First-principles data

Formula; Symmetry; Functional; Stiffness matrix element C44 [GPa]; VRH Poisson's ratio; Isotropic aggregate VP [km s⁻¹]; Transverse sound velocity vt of the polycrystalline aggregate [km s⁻¹]; θD from the mean sound velocity [K]
Cd₆S₅Se; P3̄m1, trigonal; PBEsol; 40.65; 0.308; 4.566; 2.407; 294.4
Ni₃Pt₃Fe₂; P4̄m2, tetragonal; PET-OMat-S (machine-learned potential); 111.6; 0.113; 3.813; 2.519; 349.1